DFT results

According to DFT-HSE06, intermetallic MnPt4 [I4/m, No. 87] (remark: not the ground state) has a computed band gap of 0.0 eV. According to DFT-r2SCAN, intermetallic RuPt7 [Fm-3m, No. 225] has a computed band gap of 0.0 eV. According to DFT-r2SCAN, In4NSbPAs [Cm] (+0.75% uniaxial strain along [010]) has a computed band gap of 0.0 eV. At the DFT-HSE06 level, In2Au4AsBi [Fmmm, No. 69] (at the lattice parameters of In2Au4SbBi) (remark: doubtful: it relaxed to a cell whose proportions differ from the given one's by over 8%) shows a computed band gap of 0.0 eV. At the DFT-HSE06 level, intermetallic ZrPtAg2 [Cmcm, No. 63] (at the lattice parameters of ZrPtPd2) shows a computed band gap of 0.0 eV. According to r2SCAN-L, Ag2HgGeS3Te [Cm, No. 8] (remark: doubtful: the gap is so narrow that the bands may be crossed or inverted) has a computed band gap of 0.1 eV. At the HSE06+D3(BJ) level, Ti2Mo2S5Se3 [P3m1, No. 156] ([11-20], [1-100] shear strain component = +1.12%) shows a computed band gap of 0.0 eV. At the DSH level, SiSeH2 [Cm] shows a computed band gap of 3.1 eV. According to MS1, Hf2CSb [P63/mmc, No. 194] has a computed band gap of 0.0 eV. At the HISS level, W3B2 [P4/mbm] shows a computed band gap of 0.0 eV. At the AM05 level, CsNO2 [Imm2, No. 44] shows a computed band gap of 2.3 eV. At the HISS level, Au4Al3 [I4/mmm] (+1.8% shear strain between [110] and [001]) shows a computed band gap of 0.0 eV.